{"formula": "hydroxylated rutile SnO2(110), with 4.7 terminal OH and 4.7 bridging OH per nm², after replacing 0.8 OH per nm² by Cl", "case": "reaction OH(surface) + HCl(g) → Cl(surface) + H2O(g), simulation cell with a 1.29 nm² cross-section parallel to the surface", "xc": "r2SCAN+rVV10", "remark": "not checked against measurements; sensitive to the slab's thickness", "mean differential reaction energy over the range from zero to this coverage [eV]": -0.38}
{"formula": "CH2CCHCCH(a) → CH2CCHCC(a) + H(a) on NiAl(110)-Al/Ni", "xc": "rev-vdW-DF2", "remark": "not checked against measurements", "reaction energy with each species adsorbed separately [eV]": 0.18}
{"formula": "an isolated pair of neutral Te and Lu atoms", "case": "lowest electronic state found, relative to the separate atoms", "xc": "scalar-relativistic CCSD(T)", "remark": "not checked against measurements", "interaction energy at a separation of 0.6 Å [eV]": 2141.1, "interaction energy at a separation of 0.7 Å [eV]": 1223.4, "interaction energy at a separation of 0.8 Å [eV]": 720.3, "interaction energy at a separation of 0.9 Å [eV]": 442.6, "interaction energy at a separation of 1 Å [eV]": 283.7, "interaction energy at a separation of 1.1 Å [eV]": 186.2}
{"formula": "F_O defect in a-Ga-Zn-O (Ga/Zn = 5/1)", "case": "on a threefold O site with Ga neighbors at 1.79, 1.88 and 1.91 Å in the pristine host, Fermi energy at the conduction band edge, with respect to ½F2 and ½O2", "xc": "r²SCAN", "remark": "a learned potential made the glass; not checked against measurements; one site in one model", "E_form, charge state +1 [eV]": 0.72, "E_form, charge state -1 [eV]": -0.15}
{"formula": "trigonal NTa2", "sg": "P-3m1, no. 164", "case": "randomly distributed N vacancies, 3.0 defects per 100 lattice sites, i.e. 9% of the N sublattice", "xc": "PBEsol", "electronic density of states at the Fermi energy, N(EF) [states/(eV atom)]": 0.44}
{"formula": "antipolar orthorhombic (Pbca) ZrO2 with Sc on 6.25% of the cation sites and compensating vacancies on 1.56% of the O sites", "case": "clamped to the polar phase's (111) plane at 0% biaxial strain, in its own lowest orientation, one quasi-random Zr30Sc2O63 cell", "xc": "r2SCAN+rVV10", "effective coordination of Sc atoms": 6.3, "average first-shell bond length of Sc [angstrom]": 2.145, "effective coordination of Zr atoms": 6.8, "average first-shell bond length of Zr [angstrom]": 2.147, "effective coordination of O atoms": 3.4, "average first-shell bond length of O [angstrom]": 2.145}
{"formula": "beta-Si3N4", "sg": "P63/m", "case": "C on Si's site next to interstitial H, charge -1, Cs symmetry, local vibrational mode: the 2nd highest of 4 found about its light atoms, a bend or wag of H across its bond to C", "xc": "r²SCAN", "remark": "the defect has a further local mode, which wasn't calculated", "harmonic vibrational frequency [cm^-1]": 1440, "harmonic frequency with ¹³C substituted for ¹²C at the defect C atom [cm^-1]": 1438, "harmonic wavenumber after ¹⁴N → ¹⁵N isotope substitution at an N site 1.48 Å from the defect C atom [cm^-1]": 1439}
{"formula": "ZrO2 in space group Pca2₁ (No. 29)", "case": "(111) film at -1% in-plane biaxial strain, single-domain switching via the tetragonal structure", "xc": "HSE06 on r2SCAN+rVV10 geometries", "remark": "not checked against measurements", "switching barrier Eb [meV per formula unit]": 38.7}
{"formula": "nonpolar orthorhombic Pbcn HfO2 co-doped with 6.25% Sc on the cation sublattice and 3.12% F on the anion sublattice", "case": "stress-free, Hf30Sc2O62F2 SQS supercell, one configuration", "xc": "r2SCAN+rVV10", "remark": "not checked against measurements", "smallest of the three pseudocubic lattice parameters [angstrom]": 4.900, "bpc (apc ≤ bpc ≤ cpc) [angstrom]": 5.208, "longest pseudocubic lattice parameter [angstrom]": 5.713}
{"formula": "cubic Mo", "sg": "Im-3m, no. 229", "case": "free-standing (111) nanofilm (thickness 2.28 nm), number of atomic layers N = 25", "xc": "PBEsol on rescaled r2SCAN geometries", "electronic density of states at the Fermi energy, N(EF) [states/(eV atom)]": 0.685}
{"formula": "surface reaction cyclo[C(C)CHCHC(CC)CHCH](a) → CHCHC(CC)CHCHCC(a) on the Ru(0001) facet", "xc": "optB88-vdW//rev-vdW-DF2", "remark": "the same calculation in rev-vdW-DF2 missed its lab check", "activation barrier relative to the adsorbed reactant [eV]": 1.28}
{"formula": "gaseous Ir(MeCp)(cod)", "case": "name: (1,5-cyclooctadiene)(methylcyclopentadienyl)iridium", "xc": "ωB97M-V without VV10//ωB97X-D3(BJ)", "remark": "not checked against measurements", "average static electronic dipole polarizability [Å^3]": 27.6}
{"formula": "isolated rhenium atom on a free-standing hexagonal BN monolayer with a quadruple vacancy, formed by removing one B atom and the three atoms bonded to it", "xc": "rev-vdW-DF2 on r2SCAN+rVV10 geometries", "remark": "the same calculation in r2SCAN+rVV10 missed its lab check; the path didn't fully converge; a second code binds it more weakly", "transition-state energy for penetration relative to the free atom [eV]": -3.30}
{"formula": "bare Si(100), with buckled dimers (p(2×2))", "case": "N atom (bonded to 2 C and Al, and to Si of the surface; one of 2 alike) of intact adsorbed Al(NMe2)3, coverage 0.85 per nm²", "xc": "r2SCAN ΔSCF on r2SCAN+rVV10 geometries", "remark": "its lab check passed, but had no case like this", "BE(N 1s) relative to E_vac of the surface prior to adsorption (single-line experimental calibration) [eV]": 404.67}
{"formula": "Er-substituted polar orthorhombic HfO2 with Er on 12.5% of cation sites and 3.12% of the O sites vacant to compensate it", "case": "fully relaxed, one Hf28Er4O62 SQS, uniform shift-across (SA) switching path through Pbcm, O passing through the cation planes", "xc": "r2SCAN+rVV10", "remark": "4f levels left out", "average volume per cation in the transition-state structure [Å^3]": 33.29, "theoretical E_gap (at the transition state) [eV]": 3.80}
{"formula": "e + ReF5 → F + ReF4+ + 2e (dissociative ionization, gas phase)", "xc": "ωB97M-V//ωB97X-D3(BJ)", "remark": "not checked against measurements", "0 K thermochemical limit for the reaction [eV]": 13.86}
{"formula": "gaseous MoClI", "case": "name: chloroiodomolybdenum", "xc": "binary-encounter-Bethe (BEB) theory on Hartree-Fock orbitals with an ωB97M-V threshold", "remark": "not checked against measurements; Hartree-Fock's electronic state may differ from DFT's", "peak electron-impact TICS [Å²]": 13.1, "electron impact energy at maximum σ_ion [eV]": 62}
{"formula": "trigonal Te", "case": "Si at a substitutional site (Si(Te))", "xc": "DD-RSH-CAM", "nearest-neighbour Si–Te distance, charge state -2 [angstrom]": 2.64, "displacement of Si from the lattice site in charge state -2 [angstrom]": 0.10}
{"formula": "e + RuF2(CO) → F + RuF(CO)+ + 2e (dissociative ionization, gas phase)", "xc": "r2SCAN-D4//ωB97X-D3(BJ)", "remark": "not checked against measurements; a ground state's spin is unsure", "0 K thermochemical limit for the reaction [eV]": 13.25}
{"formula": "C dangling bond (backed by three Si, a C adatom on the hollow site) near the interface of SiO2 on the polar faces of 4H-SiC (model 4)", "case": "0.5 Å into the amorphous SiO2 from interface 1, the Si face, (0001), of 4H-SiC against SiO2, total charge 0, reaction: C• + H2 → C-H + H", "xc": "RPBE", "remark": "one path at one site in one model; the released atom ends up bonded, not free; the same calculation in HSE06 missed its lab check", "forward reaction barrier [eV]": 0.39, "reverse reaction barrier [eV]": 2.39, "reaction energy ΔEr (EFS − EIS) [eV]": -2.00}
{"formula": "Hf0.5Zr0.5O2 in the monoclinic P21/c phase with cation-site fractions of 6.25% Al and 6.25% Y and a compensating O-site vacancy fraction of 3.12%", "case": "stress-free, Hf14Zr14Al2Y2O62 SQS supercell, one configuration", "xc": "r2SCAN+rVV10", "remark": "not checked against measurements", "average ion-clamped dielectric constant ε∞": 4.54}
{"formula": "(111)-oriented germanium in which every top surface atom carries one H atom", "case": "etch step (*Ge)SiHF2 + HCl(g) → *GeH + SiHClF2(g) (HCl breaking the last Si-Ge back bond), computational cell spanning 1.25 nm² in the surface plane", "xc": "r2SCAN+rVV10", "remark": "not checked against measurements", "energy of adsorption before reaction (negative = favourable) [eV]": -0.19, "ΣE(isolated products) − ΣE(isolated reactants) [eV]": -0.74, "final-state energy relative to the separated reactants (products still adsorbed) [eV]": -0.92, "desorption energy E_des of the volatile product [eV]": 0.18}
{"formula": "low-density non-crystalline InGaZnO4 (mass density 5.24 g/cm³)", "case": "O atom (bonded to 2 In and 2 Zn; 3.50 Å from the defect) at an O vacancy holding one H (charge +1; as H on metal; the missing O was bonded to 2 In, 1 Ga and 1 Zn; nearest metals Ga at 1.8 Å, Zn at 2.0 Å, In at 2.5 Å, In at 3.1 Å and In at 3.7 Å)", "xc": "r²SCAN", "remark": "such values missed their lab check; a learned potential made the glass; the sign means little, as η is near 1", "¹⁷O quadrupole coupling constant (C_Q) [MHz]": -1.19, "electric-field-gradient (EFG) asymmetry η": 0.98}
{"formula": "reaction 2 Ru(C6H6)(chd)(g) + 9 SiH2Cl2(g) → Ru2Si3(s) + 4 C6H6(g) + 6 SiHCl3(g) + 8 H2(g)", "case": "chd: 1,3-cyclohexadiene", "xc": "optB88-vdW//rev-vdW-DF2", "remark": "this method missed its lab check, putting depositions too far uphill", "ZPE-uncorrected reaction energy (electronic energies only) [eV]": -5.63, "reaction Gibbs energy at 200 °C with all gaseous species at partial pressures of 1 bar [eV]": -9.90, "reaction Gibbs energy at 300 °C with all gaseous species at partial pressures of 1 bar [eV]": -10.65, "reaction Gibbs energy at 400 °C with all gaseous species at partial pressures of 1 bar [eV]": -11.41}